K2EuP2S7 in C2 / r²SCAN+rVV10 / ωp: 0.47 eV / rms band velocity at the Fermi level: 0.84 ×10⁵ m/s / ρλ: 246 ×10⁻¹⁶ Ω m² / min. plasma freq.: 0.15 eV / Drude plasma energy (maximum over directions): 0.63 eV / ρλ along the most favorable axis: 141 ×10⁻¹⁶ Ω m²
LaRuSn₃ in I4mm, Mössbauer hyperfine parameters of 99Ru / DFT-r2SCAN / δIS (Ru, rel. to Ru metal): -0.50 mm/s / e²qQ for Ru: -0.09 mm/s / ruthenium electric field gradient (Vzz): -1.14 ×10²¹ V/m² / η of the EFG at Ru: 0.00